Computed values

a-SiO2 (4.1 OH/nm²), reaction [C2H3O2]* + Mo(PhEt)2 → [C2H3O2]Mo(PhEt)* + PhEt (Mo(PhEt)2 = bis(ethylbenzene)molybdenum) at a full inhibitor layer of acetic acid (bound by AcOH + OH* → C2H3O2* + H2O; 3.4 per nm²), supercell area of 1.45 nm² by optB88-vdW//r²SCAN+rVV10 (remark: not checked against measurements; from a constrained structure, not a true saddle; one patch of a glass that a learned potential made; the slab has a lower form) -> transition-state level, with the zero of energy at the separated reactants 0.96 eV, energy barrier with respect to the adsorbed state 1.93 eV
amorphous Si3N4 with 4.3 NH2 and 4.3 NH per nm², reaction [C2H3O2]* + Ru(tmm)(CO)3 → [C2H3O2]Ru(tmm)(CO)2* + CO (Ru(tmm)(CO)3 = tricarbonyl(trimethylenemethane)ruthenium) at a full inhibitor layer of acetic acid (bound by AcOH + NH2* → C2H3O2* + NH3; 4.3 per nm²), 1.16 nm² cell by ωB97M-V//r²SCAN+rVV10 (remark: not checked against measurements; an unconfirmed saddle; its edge-sharing tetrahedra may be unusually reactive; one patch of a glass that a learned potential made; the slab has a lower form) -> transition-state level, with the zero of energy at the separated reactants 1.17 eV, energy barrier with respect to the adsorbed state 1.90 eV
bare Ru(0001) slab, reaction Ru(EtCp)2 → C14H17Ru* + H* (by C-H scission; Ru(EtCp)2 = bis(ethylcyclopentadienyl)ruthenium) at a full inhibitor layer of acetylacetone (enol) (bound by Hacac → C5H7O2* + ½ H2; 2.5 per nm²), supercell area of 1.57 nm² by optB88-vdW//r²SCAN+rVV10 (remark: not checked against measurements; from a constrained structure, not a true saddle; the inhibitors move aside, over an unknown barrier) -> transition-state level, with the zero of energy at the separated reactants 0.04 eV, energy barrier with respect to the adsorbed state 1.21 eV, shift of the transition-state energy by the inhibitor, inhibited less uninhibited surface, each at its best site 1.72 eV
bare W(110) slab, reaction [C5H14NSi]* + HfI4 → I* + [C5H14NSi]HfI3* at a full inhibitor layer of (dimethylamino)trimethylsilane (bound by SiMe3(NMe2) → SiC5H14N* + ½ H2; 2.0 per nm²), supercell area of 1.48 nm² by rev-vdW-DF2//r²SCAN+rVV10 (remark: not checked against measurements; the top may be a constrained point on the way into the layer) -> transition-state level, with the zero of energy at the separated reactants 0.78 eV, energy barrier with respect to the adsorbed state 1.19 eV